Within PBEsol, 3C-silicon carbide (F-43m) is found to have a radial distance R of the 4 nearest C atoms from Si of 1.89 angstrom and a Si–C bond-stretching force constant (4 nearest C neighbours) of 10.1 eV/Å².